DFT results

| compound | symmetry | system | functional | remark | result | experiment |
|---|---|---|---|---|---|---|
| LaSbS$_{3}$ | P2$_{1}$/c | - | r2SCAN meta-GGA | - | shear modulus G 11 GPa; E-modulus 26 GPa | - |
| Sc$_{2}$BaO$_{2}$ | I4/mmm | - | r2SCAN+rVV10 | - | B$_{0}$ 40 GPa | - |
| VTaC | P3m1 | - | r2SCAN meta-GGA | - | surface energy γ of the lowest-energy face in its most stable termination 3.42 J/m2; Φ (lowest-energy face, lowest-energy termination) 3.70 eV | - |
| Au$_{3}$La$_{3}$Sb$_{4}$ (310) | I$\bar{4}$3d | - | r2SCAN meta-GGA | may be polar | surface energy γ 0.94 J/m2 | - |
| CaAl2Si2-type Mg$_{2}$BaAs$_{2}$ | - | - | r2SCAN meta-GGA | - | formation energy -1.15 eV atom⁻¹ | - |
| SnMg$_{15}$Se$_{8}$S$_{8}$ | Fmm2 | - | r2SCANh | - | net magnetic moment μ 0.00 μ_B/atom | - |
| CaO$_{3}$ (100) | Aea2 | - | r2SCAN meta-GGA | - | surface energy γ 0.64 J/m2 | - |
| CaNaBr$_{3}$ | R$\bar{3}$ | - | G0W0 from r2SCAN | - | calculated G0W0 band gap 7.44 eV | - |
| Pt$_{3}$MnB | Pm$\bar{3}$m | - | r2SCAN meta-GGA | - | formation energy -0.30 eV atom⁻¹ | - |
| RuCa$_{4}$O$_{6}$ | R$\bar{3}$c | - | r2SCAN meta-GGA | - | density ρ 4.25 g/cm³; signed distance to the hull of all other phases (positive above) 15 meV/atom; cohesive energy 5.56 eV atom⁻¹ | - |
| MgZn2P2 | P-3m1 | (10-11) surface | r2SCAN+rVV10 | - | surface energy γ 0.72 J/m2 | - |
| ZrAl2Si | I4/mmm | - | r2SCAN meta-GGA | - | shear modulus G 78 GPa; E-modulus 192 GPa | - |
| titanium nitride | - | - | r2SCAN+rVV10 | - | B$_{0}$ 302 GPa | bulk modulus = 277 GPa |
| BaSrTi2O6 | Fm-3m | - | r2SCAN meta-GGA | - | volume per atom 12.4 Å^3/atom | - |
| Magnéli phase trivanadium pentoxide (001) | P2/c | - | r2SCAN meta-GGA | - | surface energy γ 1.19 J/m2 | - |
| AgCd3InS5 | P1 | - | G0W0 from r2SCAN | - | calculated G0W0 band gap 1.96 eV | - |